First-principles data

KNaFeF₄ (space group Fmm2) / PBEsol+U / largest spin moment on one atom 3.366 μB
Ni₂Sn₃O₈ (space group C2) / DFT-r2SCAN / largest spin moment on one atom 1.640 μB